DFT results

[rev-vdW-DF2] reaction Si(CH3)(N(C(CH3)(NCH3))(CH3))* → SiN(C(CH3)(NCH3))(CH3)* + CH3* on Ni(111): r(Si···C) of the scissile bond in the transition structure = 2.48 Å, ν‡ (magnitude of the imaginary frequency, fixed slab) = 121 1/cm, net atomic Bader charges summed over the adsorbate in the transition state = 0.44 e, ΔE_ZPE‡ for the forward reaction = -0.03 eV
[rev-vdW-DF2] the reaction SiF(CH3)3* → SiF(CH3)2* + CH3* on Pt(111): r(Si···C) of the scissile bond in the transition structure = 2.35 Å, ν‡ (magnitude of the imaginary frequency, fixed slab) = 78 1/cm, net atomic Bader charges summed over the adsorbate in the transition state = 0.46 e, ΔE_ZPE‡ for the forward reaction = 0.00 eV